Simulation summary

According to DFT (PBEsol), Cd₂GeSiN₄ in I4̄, #82 has a hole effective mass (harmonic mean over directions) of 1.053 m_0.
At the DFT (PBEsol) level, ordered GaP₀.₂₅As₀.₇₅ in Amm2, #38 shows a hole effective mass (harmonic mean over directions) of 0.105 m_0.
According to r2SCAN meta-GGA, magnesium oxide (MgO) in Pm3̄m, #221 has a hole effective mass (harmonic mean over directions) of 1.114 m_0.
According to r2SCAN meta-GGA, AgHgSI in Pmma, #51 (+2.4% biaxial strain in the (001) plane) (remark: doubtful) has a hole effective mass (harmonic mean over directions) of 1.306 m_0.
According to DFT (PBEsol), CuAlSiO₄ in I4̄, #82 has a hole effective mass (harmonic mean over directions) of 6.884 m_0, a Hill shear modulus of 37.14 GPa, an aggregate Young's modulus Y (VRH) of 98.61 GPa, an elastic constant C11 of 124.9 GPa and an elastic constant C12 of 60.80 GPa.
At the MGGAC level, ordered Rb₀.₅K₀.₅P₃ in I422, #97 (remark: doubtful) shows a hole effective mass (harmonic mean over directions) of 0.504 m_0.
At the DFT (PBEsol) level, Rh₄Sb₄SeS₃ in R3, #146 shows a hole effective mass (harmonic mean over directions) of 0.380 m_0.
At the PBEsol+D3(BJ) level, PbCd₃S₃Se in R3m, #160 shows a hole effective mass (harmonic mean over directions) of 0.415 m_0.
According to r2SCAN meta-GGA, ScAlBr₆ in Fm3̄m, #225 (remark: doubtful) has a hole effective mass (harmonic mean over directions) of 1.044 m_0.
According to GLLB-SC, Ga5Al3Se5S3 in P3m1 (at 4.5 GPa) has a hole effective mass (harmonic mean over directions) of 0.461 m_0.
At the DFT (PBEsol) level, lithium orthovanadate (Li₃VO₄) in I4̄2m, #121 (remark: doubtful) shows a hole effective mass (harmonic mean over directions) of 5.882 m_0.
According to TASK, Te₂Se in P6₃mc, #186 (remark: doubtful) has a hole effective mass (harmonic mean over directions) of 0.356 m_0.
At the r2SCAN+rVV10 level, GePtS₃Se in Pm, #6 shows a hole effective mass (harmonic mean over directions) of 0.912 m_0, a Hill shear modulus of 29.41 GPa, an aggregate Young's modulus Y (VRH) of 72.28 GPa and a Poisson's ratio (Voigt–Reuss–Hill average) of 0.229.
According to mBEEF, strontium tungstate (SrWO₄) in P2/c, #13 (+3% uniaxial strain along [001]) has a hole effective mass (harmonic mean over directions) of 2.118 m_0.
According to TASK, TiHf2S3Se3 in R3 has a hole effective mass (harmonic mean over directions) of 0.307 m_0.
At the N12 level, chalcopyrite zinc silicon phosphide (-2.4% biaxial strain in the (110) plane) shows a hole effective mass (harmonic mean over directions) of 0.307 m_0, a strain energy Es of 14.35 meV/atom and a mean in-plane stress σ∥ (positive = tensile) of -5.149 GPa. Experimentally, unstrained ZnSiP2 (I-42d) has a hole mass of 0.4 m_e (300 K, Hall effect).